DFT results

Compound; Theory; Remark; Thermochemical onset at 0 K [eV]
the gas-phase dissociative electron attachment e⁻ + RhCp(OH2) → RhCp⁻ + H2O; B2GP-PLYP-D3(BJ)//ωB97X-D3(BJ); not checked against measurements; -0.05
gas-phase dissociative ionization e⁻ + InH3(SMe2) → InH3 + Me2S⁺ + 2 e⁻; B2GP-PLYP-D3(BJ)//ωB97X-D3(BJ); not checked against measurements; 9.22
the gas-phase dissociative ionization e⁻ + VS → V⁺ + S + 2 e⁻; r2SCAN-D4//ωB97X-D3(BJ); not checked against measurements; 11.53
gas-phase EI fragmentation PdO(OH) + e⁻ → [Pd(OH)]⁺ + O + 2e⁻; r2SCAN-D4//ωB97X-D3(BJ); not checked against measurements; 12.24